Computed values

HSE06 predicts that MnP-type tungsten phosphide [Pnma] (biaxial ε∥ = +4.5%, (001) plane) has a calculated band gap Eg of 0.00 eV. In the lab, unstrained WP (B31, Pnma) shows a band gap of 0 eV (a metal, no gap).